DFT results

zirconium trialuminide (I4/mmm, #139) (Strukturbericht D0_23) was studied in RPBE on rescaled r2SCAN geometries (remark: not checked against measurements), where its bulk Sharvin conductance per unit area in the [100] direction at 300 K equals 0.428 ×10¹⁵ S/m².

VSi2 (P6222) was studied in r²SCAN (remark: not checked against measurements), where its bulk Sharvin conductance per unit area in the [11-2-3] direction at 300 K equals 0.439 ×10¹⁵ S/m².

hafnium(III) nitride (Fm-3m, #225) was studied in RPBE on rescaled r2SCAN geometries (remark: not checked against measurements), where its bulk Sharvin conductance per unit area in the [10-1] direction at 300 K equals 1.13 ×10¹⁵ S/m².

Within r²SCAN, Re (P63/mmc) (remark: not checked against measurements) is found to have a bulk Sharvin conductance per unit area in the [2-1-10] direction at 300 K of 1.11 ×10¹⁵ S/m².

Within PBEsol + non-self-consistent spin-orbit coupling on rescaled r2SCAN geometries, Ta2Si (I4/mcm) (remark: not checked against measurements) is found to have a bulk Sharvin conductance per unit area in the [100] direction at 300 K of 0.257 ×10¹⁵ S/m².